Formula & Symmetry & Case & Theory & Result & expt. \\
\hline
IrNiO6Sr2 & R-3, #148 & - & r2SCAN meta-GGA & maximum local magnetic moment 1.62 μ_B; μ_0M 0.00 T; magnetic energy difference ΔE = E_other − E_FM (lowest-energy other order) -7 meV per magnetic atom & - \\
BeNNa & Pnma, #62 & - & G₀W₀@r2SCAN & calculated difference between the direct and fundamental G0W0 band gaps without excitonic effects 0.15 eV & - \\
O2Te & P21/c, #14 & - & r2SCAN meta-GGA & ρ 5.50 g/cm3; ΔE vs. competing phases -60 meV/atom; cohesion energy 3.70 eV atom⁻¹ & O2Te (P41212): cohesive energy 3.57 eV per atom (heats of formation); O2Te (paratellurite, P41212): density 5.99 g/cm³ (298 K) \\
α-Fe2O3 & R-3c, #167 & transition: Néel & PBE force theorem & Curie-Weiss temperature Θ_CW from force-theorem exchange parameters -1980 K; magnon bandwidth W (force theorem) 264 meV; speed of spin waves within the force-theorem approach 83.4 km/s & Curie-Weiss temperature -2940 K (hematite) \\
KNbO6W & P2, #3 & - & r2SCAN meta-GGA & atomic volume 14 Å³/atom & - \\
BiCrKO6Os & R3, #146 & - & r2SCAN+U & ρ 8.08 g/cm3; ΔE vs. competing phases 72 meV/atom & - \\
LuO4Ta & P21/c, #14 & - & r2SCAN meta-GGA & E_form -3.5 eV atom⁻¹ & - \\
half-Heusler PtSnTi & F-43m, #216 & - & HSE06 hybrid DFT & calculated E_g^dir 2.20 eV & - \\
CePbRu & P4/nmm, #129 & - & r2SCAN meta-GGA & E_form -0.5 eV atom⁻¹ & - \\
Ba3O16Pb3V4 & P1, #1 & - & r2SCAN meta-GGA & net magnetization 0.0 μ_B/atom & - \\
H6INaO7 & R3, #146 & - & r2SCAN+rVV10 & E_form -1.0 eV atom⁻¹ & - \\
C2CaN2Pt & Immm, #71 & - & r2SCAN meta-GGA & atomic volume 17 Å³/atom & - \\
rock-salt CaSe & Fm-3m & - & HSEsol & E_form -2.2 eV atom⁻¹ & formation enthalpy -368.2 kJ/mol (B1, 298.15 K) \\
C2CsPtRb & P-3m1, #164 & - & r2SCAN+rVV10 & atomic volume 27 Å³/atom & - \\
K4V2O7 & C2 & - & r2SCAN meta-GGA & ρ 2.73 g/cm3; ΔE vs. competing phases -10 meV/atom; cohesion energy 4.98 eV atom⁻¹ & - \\
BiNiO3 & R3c, #161 & - & r2SCAN meta-GGA & E_form -1.1 eV atom⁻¹ & - \\
double perovskite Cs2F6InNa & - & - & r2SCAN meta-GGA & E_form -3.0 eV atom⁻¹ & - \\
CeMgF6 & R-3 & - & r2SCAN+U & E_form -3.9 eV atom⁻¹ & - \\
AgDy2Rh & Fm-3m, #225 & - & r2SCAN meta-GGA & atomic volume 21 Å³/atom & - \\
CsMnI3 & P63/mmc & - & DFT (PBE) & net magnetization 0.0 μ_B/atom & - \\
Ba2O4Si & I-42m, #121 & - & HSE06 hybrid DFT & net magnetization 0.0 μ_B/atom & - \\
Cu2InS4Tl & I-4, #82 & - & r2SCAN meta-GGA & E_form -0.5 eV atom⁻¹ & - \\
K2O3Si & Cmc21, #36 & - & DFT (PBE) & ρ 2.47 g/cm3; ΔE vs. competing phases 14 meV/atom; cohesion energy 4.92 eV atom⁻¹ & K2O3Si (phase not stated): density 2.27 g/cm³ \\
AuBiLi2 & F-43m, #216 & - & r2SCAN+rVV10 & net magnetization 0.0 μ_B/atom & - \\
Ba2CoKO5 & P-1, #2 & - & r2SCAN+U & E_form -1.9 eV atom⁻¹ & - \\
Cu3O4 & Pm-3n, #223 & - & r2SCAN meta-GGA & E_form -0.5 eV atom⁻¹ & - \\
Cl3FeRb & C2/c, #15 & - & r2SCAN+U & calculated E_g^dir 2.84 eV & - \\
PbFeO3 & Pnma & - & r2SCAN+U & calculated energy gap 0.0 eV & - \\
MnP & P4/nmm, #129 & - & r2SCAN meta-GGA & ρ 3.65 g/cm3; ΔE vs. competing phases 283 meV/atom; cohesion energy 3.58 eV atom⁻¹; DOS(E_F) 0.15 per eV per atom & MnP (Pnma): density 5.71 g/cm³ \\
B2Be & F-43m, #216 & - & r2SCAN meta-GGA & atomic volume 7 Å³/atom & - \\
CuFeLa2O6 & R-3, #148 & - & HSE06 hybrid DFT & E_form -2.4 eV atom⁻¹ & - \\
CrS & P42/mmc, #131 & - & r2SCAN meta-GGA & net magnetization 0.0 μ_B/atom & - \\